{"formula": "Tl2GeO3", "sg": "C2/c, no. 15", "case": "carriers: electrons", "xc": "HSE06 with spin-orbit coupling where it matters, at 300 K", "density-of-states mass of the electrons in HSE06 [mₑ]": 0.65}
{"formula": "monoclinic InGaO3", "sg": "C2/m", "xc": "HSE06 with spin-orbit coupling where it matters, at 300 K", "density-of-states mass of the electrons in HSE06 [mₑ]": 0.26}
{"formula": "SrSi4O9", "sg": "P21", "case": "carriers: electrons", "xc": "HSE06 with spin-orbit coupling where it matters, at 300 K", "density-of-states mass of the electrons in HSE06 [mₑ]": 0.49}
{"formula": "SiO(SO4)", "sg": "C2/c, no. 15", "xc": "HSE06 with spin-orbit coupling where it matters, at 300 K", "density-of-states mass of the electrons in HSE06 [mₑ]": 0.57}
{"formula": "BaTa2Se4", "sg": "Pbcm, no. 57", "case": "carriers: electrons", "xc": "HSE06 with spin-orbit coupling where it matters, at 300 K", "density-of-states mass of the electrons in HSE06 [mₑ]": 2.36}
{"formula": "BeSiN2", "sg": "Pmc21", "xc": "HSE06 with spin-orbit coupling where it matters, at 300 K", "density-of-states mass of the electrons in HSE06 [mₑ]": 0.74}
{"formula": "BaGeSiO5", "sg": "P212121, no. 19", "case": "carriers: electrons", "xc": "HSE06 with spin-orbit coupling where it matters, at 300 K", "density-of-states mass of the electrons in HSE06 [mₑ]": 0.51}
{"formula": "BeSi4O9", "sg": "C2", "xc": "HSE06 with spin-orbit coupling where it matters, at 300 K", "density-of-states mass of the electrons in HSE06 [mₑ]": 0.50}
{"formula": "ZnRe2N4", "sg": "P63/mmc, no. 194", "case": "carriers: electrons", "xc": "HSE06 with spin-orbit coupling where it matters, at 300 K", "density-of-states mass of the electrons in HSE06 [mₑ]": 1.73}
{"formula": "orthorhombic antiperovskite Ba3SiO", "case": "carriers: electrons", "xc": "HSE06 with spin-orbit coupling where it matters, at 300 K", "density-of-states mass of the electrons in HSE06 [mₑ]": 0.40}
{"formula": "GaPO4", "sg": "Pna21, no. 33", "xc": "HSE06 with spin-orbit coupling where it matters, at 300 K", "density-of-states mass of the electrons in HSE06 [mₑ]": 0.57}
{"formula": "Mg4ZnO5", "sg": "Cmcm, no. 63", "xc": "HSE06 with spin-orbit coupling where it matters, at 300 K", "density-of-states mass of the electrons in HSE06 [mₑ]": 0.34}
{"formula": "ZnO2", "sg": "Pa-3", "xc": "HSE06 with spin-orbit coupling where it matters, at 300 K", "density-of-states mass of the electrons in HSE06 [mₑ]": 9.85}
{"formula": "GaAl3O6", "sg": "P-1", "case": "carriers: electrons", "xc": "HSE06 with spin-orbit coupling where it matters, at 300 K", "density-of-states mass of the electrons in HSE06 [mₑ]": 0.37}
{"formula": "Ga3AlTa2Sb2O16", "sg": "P2", "case": "carriers: electrons", "xc": "HSE06 with spin-orbit coupling where it matters, at 300 K", "density-of-states mass of the electrons in HSE06 [mₑ]": 0.64}
{"formula": "Ga4Al2O9", "sg": "C2/m, no. 12", "case": "carriers: electrons", "xc": "HSE06 with spin-orbit coupling where it matters, at 300 K", "density-of-states mass of the electrons in HSE06 [mₑ]": 0.37}